First-principles data

According to LDA, tetragonal CuCd₂GaS₄ (I4̄) has a min. optical phonon freq. at Γ (imag. as negative) of 60.93 cm-1.
According to HSE06, rhombohedral K₃TaSeTe₃ (R3m) (+2.4% uniaxial strain along [1-100]) has a min. optical phonon freq. at Γ (imag. as negative) of 42.62 cm-1.